Calculated properties

| crystal | symmetry | system | functional | remark | result |
|---|---|---|---|---|---|
| Mg2InPN4 | No. 31 | indium-on-magnesium antisite defect, atomic chemical potentials pinned by the products of host decomposition | r2SCAN with HSE06 band edges | - | formation energy with Fermi level in mid gap -0.53 eV |
| Na2PtSe2 | Cmc21 | interstitial Pt | DD-RSH-CAM | further charges may be stable | transition level above valence band (+1/0) 0.66 eV; transition level below conduction band (+1/0) 1.72 eV |
| C20H22MnN12O4 | P-1 | - | r2SCAN + spin-orbit coupling | - | magnetic anisotropy constant 0.0012 MJ/m³; magnetic anisotropy energy 0.0040 meV per magnetic atom |
| Pd4PtSb2 | P4/mmm | - | r2SCAN meta-GGA | - | field gradient Vzz (Pt) -11.0 ×10²¹ V/m²; field gradient's asymmetry (Pt) 0.00 |